First-principles data

| formula | symmetry | case | theory | remark | result |
|---|---|---|---|---|---|
| cubic BAs | F-43m | C on As's site next to interstitial H, charge -1, C3v symmetry, local vibrational mode: the highest of 7 found about its light atoms, mainly a stretch of B-H | r2SCAN | further local modes may be missing; rough, as the stretch pulls hard on its neighbours | Δω_harm (H→D at the defect) -561.3 cm^-1; harmonic frequency ratio r = ω(H)/ω(D) for deuterium substitution of the defect's hydrogen 1.350; vibrational isotope shift Δν in the harmonic approximation with one B lying 1.21 Å from the defect's H changed from ¹¹B to ¹⁰B 9.2 cm^-1 |
| HfZrO4 | Pc | Si on Hf's site next to Sr on Hf's site, polar orthorhombic phase, Hf and Zr in alternate (001) planes, charge -2, C1 symmetry, local vibrational mode: the 3rd highest of 3, mainly a stretch of O-Si | r2SCAN | its lab check passed, but had no case like this; may lie within the host's longitudinal optical band | isotopic shift Δν in the harmonic approximation (³⁰Si relative to ²⁸Si at the Si atom of the defect) -6.8 cm^-1; ¹⁶O → ¹⁸O isotope shift of the harmonic frequency for an O atom 1.67 Å from the defect Si atom -25.6 cm^-1 |
| tungstenite (tungsten disulfide) | P6₃/mmc | defect pair of a substitutional C impurity at the S site and a substitutional C impurity at the S site, 2H polytype, at the measured lattice, charge 0, D3h symmetry, local vibrational mode: the 4th highest of 5, shared by the defect's C and C | r2SCAN | - | Δω_harm (¹²C→¹³C at both defect C atoms) -19.1 cm^-1 |
| cubic scandium oxide | Ia3̄ | substitutional N impurity at the O site, charge +4, C1 symmetry, local vibrational mode: the 2nd highest of 2, an asymmetric O-N-O stretch | r2SCAN | its lab check passed, but had no case like this | harmonic ¹⁴N → ¹⁵N isotope shift for the defect N atom -18.8 cm^-1 |
| hexagonal lanthanum oxide | - | substitutional C impurity at the La site, charge +1, at a 4-fold site of O, 4-fold site of O and a 4-fold site of O, C1 symmetry, local vibrational mode: the 5th highest of 6, mostly of atoms other than the defect's C | r2SCAN | its lab check passed, but had no case like this; the structure may be metastable in r2SCAN | harmonic isotopic shift Δν relative to ¹²C on ¹³C labeling of the defect's C atom -1.9 cm^-1 |
| ZrSiO4 | I41/amd | vacancy of Zr next to interstitial H, charge -1, C1 symmetry, local vibrational mode: the 2nd highest of 3, mainly a stretch of Si-O, in a phonon gap | r2SCAN | its lab check passed, but had no case like this | Δω_harm (¹⁶O → ¹⁸O at the defect O) -25.2 cm^-1; ²⁸Si→³⁰Si isotope shift of the harmonic frequency for one Si atom 1.71 Å from the defect's O -6.7 cm^-1 |
| bixbyite indium oxide | Ia3̄ | defect pair of a substitutional Ga impurity at the In site and a substitutional C impurity at the O site, charge +2, C1 symmetry, local vibrational mode: the 2nd highest of 3 found about its light atoms | r2SCAN | its lab check passed, but had no case like this | harmonic isotopic shift Δν relative to ¹²C on ¹³C labeling of the defect's C atom -32.4 cm^-1 |
| wurtzite gallium nitride | - | defect pair of a substitutional Mn impurity at the Ga site and a substitutional Li impurity at the Ga site, charge -2, Cs symmetry, local vibrational mode: the 5th highest of 8, mainly a stretch of N-Li, in a phonon gap | r2SCAN | its lab check passed, but had no case like this | change in harmonic vibrational wavenumber on substituting ⁶Li for ⁷Li in the defect 21.1 cm^-1; harmonic wavenumber shift Δν for ¹⁵N-for-¹⁴N substitution at one nitrogen atom 2.13 Å from the defect's lithium -4.6 cm^-1 |
| HfO₂ (hafnium oxide) | Pca2₁ | defect pair of interstitial O and a substitutional Ti impurity at the Hf site, charge 0, at a 3-fold site of O, C1 symmetry, local vibrational mode: the only one, mainly a stretch of O-O | r2SCAN | its lab check passed, but had no case like this; the structure may be metastable in r2SCAN | Δω_harm (¹⁶O → ¹⁸O at the defect O) -26.2 cm^-1; harmonic ¹⁶O → ¹⁸O isotope shift for an O atom 1.44 Å from the defect O atom -25.5 cm^-1 |
| wurtzite zinc oxide | - | defect pair of a substitutional Na impurity at the Zn site and a substitutional N impurity at the O site, charge +4, C1 symmetry, local vibrational mode: the 2nd highest of 5 found about its light atoms, mainly a stretch of O-N | r2SCAN | its lab check passed, but had no case like this; further local modes may be missing | harmonic ¹⁴N → ¹⁵N isotope shift for the defect N atom -26.4 cm^-1; ¹⁶O → ¹⁸O isotope shift of the harmonic frequency for an O atom 1.27 Å from the defect N atom -24.6 cm^-1 |
| zinc-blende aluminum arsenide | F4̄3m | defect pair of a substitutional Si impurity at the Al site and a substitutional C impurity at the As site, charge 0, C3v symmetry, local vibrational mode: the 4th highest of 5 found about its light atoms, 2-fold degenerate, in a phonon gap | r2SCAN | its lab check passed, but had no case like this; further local modes may be missing | isotopic shift Δν in the harmonic approximation (³⁰Si relative to ²⁸Si at the Si atom of the defect) -0.6 cm^-1; harmonic isotopic shift Δν relative to ¹²C on ¹³C labeling of the defect's C atom -1.0 cm^-1 |
| 4H-silicon carbide | - | defect pair of a substitutional P impurity at the Si site and a substitutional Cl impurity at the C site, 4H polytype, charge +1, Cs symmetry, local vibrational mode: the highest of 3, mostly of atoms other than the defect's P, in a phonon gap | r2SCAN | its lab check passed, but had no case like this | ¹²C→¹³C isotope shift of the harmonic frequency for one C atom 1.81 Å from the defect's P -17.6 cm^-1 |
| zinc-blende gallium arsenide | F4̄3m | defect pair of a substitutional Te impurity at the As site and a substitutional C impurity at the As site, charge 0, Cs symmetry, local vibrational mode: the highest of 3, mainly a stretch of Ga-C | r2SCAN | - | harmonic isotopic shift Δν relative to ¹²C on ¹³C labeling of the defect's C atom -21.6 cm^-1 |
| β-Ga2O3 | C2/m | Li on Ga's site next to Si on Ga's site, charge +1, at a 4-fold site of Ga, C1 symmetry, local vibrational mode: the highest of 3, mainly a stretch of O-Si | r2SCAN | its lab check passed, but had no case like this | isotopic shift Δν in the harmonic approximation (³⁰Si relative to ²⁸Si at the Si atom of the defect) -11.9 cm^-1; ¹⁶O → ¹⁸O isotope shift of the harmonic frequency for an O atom 1.60 Å from the defect Si atom -32.4 cm^-1 |
| zinc-blende InP | F-43m | O on P's site next to O on P's site, charge 0, C2v symmetry, local vibrational mode: the 2nd highest of 5, shared by the defect's O and O | r2SCAN | - | ¹⁶O → ¹⁸O isotope shift of the harmonic frequency (both defect O atoms substituted) -20.3 cm^-1 |
| cubic gallium antimonide | - | defect pair of the H interstitial and a substitutional Be impurity at the Ga site, charge 0, C3v symmetry, local vibrational mode: the highest of 4, mainly a stretch of Sb-H | r2SCAN | rough, as the stretch pulls hard on its neighbours | Δω_harm (H→D at the defect) -529.9 cm^-1; harmonic frequency ratio r = ω(H)/ω(D) for deuterium substitution of the defect's hydrogen 1.409 |
| Si₂N₂O (disilicon dinitride oxide) | Cmc2₁ | substitutional B impurity at the Si site, charge +1, C1 symmetry, local vibrational mode: the highest of 3, in a phonon gap | r2SCAN | its lab check passed, but had no case like this | change in harmonic wavenumber when the defect's boron-11 atom is replaced by boron-10 8.7 cm^-1 |
| sphalerite zinc selenide | - | defect pair of the H interstitial and a vacant Se site, charge -1, C2v symmetry, local vibrational mode: the 2nd highest of 3, a bend or wag of H across its bonds to Zn and Zn | r2SCAN | the cell may be too small | Δω_harm (H→D at the defect) -193.8 cm^-1; harmonic frequency ratio r = ω(H)/ω(D) for deuterium substitution of the defect's hydrogen 1.405 |
| bixbyite yttrium oxide | - | defect pair of the H interstitial and a substitutional Zr impurity at the Y site, charge -1, C1 symmetry, local vibrational mode: the highest of 3 | r2SCAN | - | Δω_harm (H→D at the defect) -336.6 cm^-1; harmonic frequency ratio r = ω(H)/ω(D) for deuterium substitution of the defect's hydrogen 1.397 |
| 2H-tungsten diselenide | P6₃/mmc | defect pair of a substitutional O impurity at the Se site and a substitutional O impurity at the Se site, 2H polytype, at the measured lattice, charge 0, D3h symmetry, local vibrational mode: the 2nd highest of 4, shared by the defect's O and O | r2SCAN | - | ¹⁶O → ¹⁸O isotope shift of the harmonic frequency (both defect O atoms substituted) -25.8 cm^-1 |
| wurtzite aluminum nitride | P6₃mc | defect pair of interstitial N and a substitutional Sc impurity at the Al site, charge +1, Cs symmetry, local vibrational mode: the only one, mainly a stretch of N-N | r2SCAN | - | harmonic ¹⁴N → ¹⁵N isotope shift for the defect N atom -28.7 cm^-1; Δω_harm (¹⁴N → ¹⁵N, one N at 1.26 Å from the defect N) -24.2 cm^-1 |
| cubic diamond (carbon) | - | defect pair of interstitial C and substitutional Sn, charge +1, Cs symmetry, local vibrational mode: the highest of 4 found about its light atoms | r2SCAN | the defect has a further local mode, which wasn't calculated | harmonic isotopic shift Δν relative to ¹²C on ¹³C labeling of the defect's C atom -46.1 cm^-1 |
| HfSiO4 | I41/amd | B on Si's site next to La on Hf's site, charge 0, Cs symmetry, local vibrational mode: the highest of 3 | r2SCAN | its lab check passed, but had no case like this | change in harmonic wavenumber when the defect's boron-11 atom is replaced by boron-10 38.6 cm^-1 |
| tetragonal strontium titanate | - | defect pair of the H interstitial and a substitutional Mg impurity at the Ti site, charge -1, Cs symmetry, local vibrational mode: the 2nd highest of 3, a bend or wag of H across its bond to O | r2SCAN | the perfect host has unstable modes in r2SCAN | harmonic isotopic frequency shift on replacing ²⁴Mg with ²⁶Mg at the defect's Mg site -1.2 cm^-1 |
| diamond-cubic germanium | Fd3̄m | defect pair of substitutional S and substitutional B, at the measured lattice, charge +1, C3v symmetry, local vibrational mode: the highest of 2, 2-fold degenerate | r2SCAN | - | change in harmonic wavenumber when the defect's boron-11 atom is replaced by boron-10 27.5 cm^-1 |
| α-quartz germanium dioxide | P3₁21 | defect pair of a substitutional Y impurity at the Ge site and a substitutional P impurity at the Ge site, charge 0, C1 symmetry, local vibrational mode: the 6th highest of 9, in a phonon gap | r2SCAN | its lab check passed, but had no case like this | ¹⁶O → ¹⁸O isotope shift of the harmonic frequency for an O atom 1.56 Å from the defect P atom -12.6 cm^-1 |
| rock-salt magnesium oxide | - | defect pair of a substitutional B impurity at the Mg site and a substitutional B impurity at the Mg site, charge +2, Ci symmetry, local vibrational mode: the 3rd highest of 8, shared by the defect's B and B | r2SCAN | its lab check passed, but had no case like this | harmonic isotope shift for ¹¹B → ¹⁰B at both B atoms of the defect 40.4 cm^-1 |
| θ-alumina | - | H interstitial, charge -1, Cs symmetry, local vibrational mode: the 2nd highest of 3 | r2SCAN | - | Δω_harm (H→D at the defect) -510.4 cm^-1; harmonic frequency ratio r = ω(H)/ω(D) for deuterium substitution of the defect's hydrogen 1.393 |